Computed values

crystal; symmetry; case; theory; remark; result
NiCuAl3; R3m; (11-20) surface, 8.3 Å film; mBEEF; doubtful: it includes the strain energy of another functional's geometry; surface energy 1.4 J/m2
ScTi2Ga4; I4/mmm; neutral Ga-on-Sc antisite, 28-atom cell; DFT (r2SCAN); -; "mean outward shift of the defect site's first shell of neighbours 0.043 Å; largest shift of a host atom 0.163 Å"